Calculated properties

compound  space group  system  theory  remark  result
Sn3P4  P6_3/m  -  LDA  -  volume 28 Å³ per atom
SnGeO4  Cmmm  +2% biaxial strain in the (001) plane  PBEsol  doubtful  static dielectric constant 15
NaBiTi2O6  P4mm  -  PBE  doubtful  hole mass (harmonic mean over directions) 1.536 m_e
NbP  Fm-3m  -  SCAN  -  volume 16 Å³ per atom
KLaTi2O6  Amm2  -2% uniaxial deformation along [001]  PBE  doubtful  shortest distance from Ti to its first shell of neighbours 1.925 Å; longest distance from Ti to its first shell of neighbours 2.035 Å
Ge2Si  Imm2  -  GFN1-xTB (tight binding)  -  bulk modulus 74 GPa
SrAl2Si2  P-3m1  under 1.5 GPa pressure  PBE+D3  -  volume 22 Å³ per atom
La2NiO4  Fmmm  -2.4% (110) biaxial strain  PBEsol  -  longest distance from Ni to its first shell of neighbours 1.918 Å; strain normal to the (110) plane 2.897 %